{"formula": "ordered Cd0.25Hg0.75Te", "sg": "Pmm2", "case": "neutral Te self-interstitial (Te_i), calculated in a cell of 32 atoms", "xc": "rev-vdW-DF2", "calculated energy of the lowest unoccupied state relative to the highest occupied state [eV]": 0.032}
{"formula": "Ga2Al3PSb4", "sg": "Cm", "xc": "DFT-PBEsol", "calculated energy of the lowest unoccupied state relative to the highest occupied state [eV]": 0.000}
{"formula": "In2AlP2As", "sg": "P3m1", "case": "substitutional Si impurity at the As site (SiAs), sublattice concentration 1/4", "xc": "DFT-HSE06", "calculated energy of the lowest unoccupied state relative to the highest occupied state [eV]": 0.000}
{"formula": "Cd3Zn2S4Te", "sg": "Cm", "case": "Mn substituting for Zn (next to 1 S and 3 Te), 1 in 6", "xc": "DFT-PBE", "remark": "doubtful: the moment doesn't fit the electron count, so bands are partly filled on this k-mesh", "calculated energy of the lowest unoccupied state relative to the highest occupied state [eV]": 0.000}
{"formula": "ordered InP0.125As0.875", "sg": "I-42m", "xc": "DFT-PBE", "calculated energy of the lowest unoccupied state relative to the highest occupied state [eV]": 0.000}
{"formula": "Sn2PtSe6", "sg": "P-3m1", "case": "Ga substituting for Sn, 1 in 8", "xc": "PBE+D3(BJ)", "calculated energy of the lowest unoccupied state relative to the highest occupied state [eV]": 0.000}
{"formula": "AlGaS2Te", "sg": "Imm2", "case": "substitutional Bi impurity at the Te site (BiTe) (next to 2 Ga), sublattice concentration 1/6", "xc": "DFT-PBEsol", "calculated energy of the lowest unoccupied state relative to the highest occupied state [eV]": 0.400}
{"formula": "Sc3Ga2AlN6", "sg": "Cm", "case": "neutral Ga vacancy defect (VGa) (site 1 of 2), calculated in a cell of 36 atoms", "xc": "PBEsol0", "calculated energy of the lowest unoccupied state relative to the highest occupied state [eV]": 1.809, "total magnetization of the cell [Bohr magnetons]": 3, "largest atomic spin magnetic moment [Bohr magnetons]": 0.584}